Compound & Space group & Theory & Formation energy [eV per atom] \\
\hline
Sn₃TeSe₈ & No. 166 & r2SCAN+rVV10 & -0.32 \\